[r2SCAN+rVV10] tetragonal zirconium silicon telluride (ZrSiTe) (P4/nmm), -3% strain applied along the [110] axis (remark: doubtful: it relaxed to a cell whose proportions differ from the given one's by over 8%): lowest zone-center optical phonon frequency (negative if imaginary) = 70.74 1/cm
[rigid-ion Morse (force field)] orthorhombic titanium orthosilicate (TiSiO4) (Cmmm), (001) plane strained biaxially by -1%: lowest zone-center optical phonon frequency (negative if imaginary) = -64.05 1/cm